Computed values

An isolated sheet of SnS2 (bilayer, 0° twist, S over deeper-lying S) was studied in DFT (r2SCAN), where its VBM depth below vacuum equals 7.04 eV.
Within PBE+D3(BJ), an isolated sheet of InS (double layer, interlayer rotation 180°, S at the In top site) is found to have a VBM depth below vacuum of 6.13 eV.
Within r²SCAN+D3(BJ), a sheet of Bi2Te2S (two layers, parallel, Te over Te) is found to have a VBM depth below vacuum of 5.51 eV.
An isolated sheet of ordered In0.5Ga0.5Te was studied in PBEsol+D3(BJ) (remark: doubtful), where its VBM depth below vacuum equals 5.20 eV.